DFT results

With PBEsol, we obtain for the Σ = 3 (111) symmetric tilt boundary about [11̄0] in bcc molybdenum decorated with interstitial oxygen (0.17 nm² of GB area per O atom, stretched perpendicular to the GB plane at 0 K, in-plane lattice parameters fixed, bicrystal of 30 sites, 4.5 Å minimum width, GBs 14 Å apart, strain measured from the undoped bicrystal length, tension taken as positive) a normal stress (at 0% strain) of -6.1 GPa, a normal stress (at 3% strain) of 5.9 GPa, a normal stress (at 6% strain) of 15.0 GPa, a normal stress (at 9% strain) of 21.6 GPa and a normal stress (at 12% strain) of 24.4 GPa.